Calculated properties

PbSnSeTe in P4/mmm, +3% isotropic strain within the (001) plane by SCAN → calculated band gap 0.00 eV
β-sodium disulfide in P63/mmc, -1.5% isotropic strain within the (11-20) plane by SCAN → hole mass (harmonic mean over directions) 0.975 m_e
SiP2O7 in P63/m, +3% biaxial strain in the (0001) plane by PBEsol (remark: without LO-TO splitting) → top optical phonon 1253 cm-1; vs measured: unstrained SiP2O7 (cubic, Pa-3): highest zone-centre phonon 1234 cm⁻¹ (polycrystal, Ag mode, Raman spectroscopy)
LaSbFe2O6 in R3 by PET-OMat-S (machine-learned potential) → elastic constant C44 37.29 GPa, Poisson's ratio (Hill average) 0.299, longitudinal speed of sound in a polycrystal 5.136 km/s, transverse speed of sound in a polycrystal 2.748 km/s, elastic Debye temperature 391.1 K